Calculated properties

* tantalum tungsten iridium carbide TaW3IrC4 in P63mc, hexagonal: DFT (r2SCAN) mass density 16.11 g/cc, energy above the lowest-energy combination of other phases 234 meV/atom, cohesive energy Ec 7.81 eV per atom, total density of states (TDOS) at EF 0.31 per eV per atom
* lithium samarium antimonide LiSmSb2 in I4/mmm, tetragonal: DFT (r2SCAN) mass density 6.55 g/cc, total density of states (TDOS) at EF 0.153 per eV per atom
* PbGa2O4 in Ama2: DFT-PBE mass density 6.14 g/cc, cohesive energy Ec 4.60 eV per atom
* KPdIO5 in Imma, orthorhombic: r2SCAN+rVV10 mass density 5.23 g/cc, cohesive energy Ec 3.42 eV per atom
* Re-Os-Pd compound Re5Os3Pd4 in R3m, rhombohedral, NSP calculation: DFT (r2SCAN) mass density 18.31 g/cc, cohesive energy Ec 6.58 eV per atom, total density of states (TDOS) at EF 0.80 per eV per atom
* Li7Sn in Im-3m: DFT (r2SCAN) mass density 1.85 g/cc, cohesive energy Ec 1.95 eV per atom, total density of states (TDOS) at EF 0.37 per eV per atom
* copper manganite (CuMn2O4) in Imma, orthorhombic: r2SCAN+U mass density 5.25 g/cc, energy above the lowest-energy combination of other phases 29 meV/atom; vs measured: CuMn2O4 (Fd-3m): density 5270 kg/m³
* sodium strontium antimonide NaSrSb in Pnma, orthorhombic: DFT-PBE mass density 3.96 g/cc, energy above the lowest-energy combination of other phases 7 meV/atom, cohesive energy Ec 2.63 eV per atom
* Y2NiMn5O12 in Immm: DFT (r2SCAN) mass density 5.68 g/cc, cohesive energy Ec 5.56 eV per atom, total density of states (TDOS) at EF 0.13 per eV per atom
* Lu4BiO4I in P2/m, monoclinic: optB86b-vdW mass density 9.98 g/cc, total density of states (TDOS) at EF 0.201 per eV per atom
* lithium magnesium nickel hydride Li2MgNiH4 in I-4, tetragonal: DFT (r2SCAN) mass density 2.36 g/cc, energy above the lowest-energy combination of other phases 58 meV/atom, cohesive energy Ec 2.66 eV per atom
* Be7SiB2C2 in P-4m2: r2SCAN+rVV10 mass density 2.48 g/cc, cohesive energy Ec 5.13 eV per atom